Q: What does DFT-PBEsol give for In6PBi2Sb3 in No. 8?
A: The atomic volume is 34.0 A^3/atom.